First-principles data

When Rh3Al2In (P4/mmm) is calculated with PET-OMat-S (machine-learned potential), the c44 is 79.75 GPa, the ν (Hill average) is 0.305, the polycrystalline P-wave velocity is 5.475 km/s, the aggregate shear-wave velocity V_S is 2.900 km/s and the Debye characteristic temperature from elastic data is 393.9 K.

When ordered CaTe0.2Se0.8 (Immm, no. 71) is calculated with mBJ, the computed energy band gap is 2.48 eV.